Crystal & System & Method & Remark & Result \\
\hline
isolated neutral Kr–Sb diatomic system & lowest electronic state found, relative to the separated-atom limit & scalar-relativistic PBE0 & not checked against measurements & interaction energy at a separation of 1.3 Å 72.45 eV; interaction energy at a separation of 1.4 Å 50.51 eV; interaction energy at a separation of 1.5 Å 35.26 eV; interaction energy at a separation of 1.6 Å 24.64 eV; interaction energy at a separation of 1.8 Å 12.17 eV; interaction energy at a separation of 2 Å 6.229 eV \\
C5H6(a) → C5H5(a) + H(a) on HfN(100) (Hf/N-terminated) & - & harmonic transition-state theory on r²SCAN+rVV10//rev-vdW-DF2 & the same calculation in rev-vdW-DF2 missed its lab check on barriers; the program warned about an electronic state & base-10 logarithm of the forward reaction rate constant in s⁻¹ at 200 °C 5.3; base-10 logarithm of the forward reaction rate constant in s⁻¹ at 300 °C 6.8; base-10 logarithm of the forward reaction rate constant in s⁻¹ at 400 °C 7.9; log10 of the reverse rate coefficient in s⁻¹ per surface site at 300 °C, for unit coverages of the reacting species -1.1; log10 of the reactive sticking probability at 300 °C 0.0 \\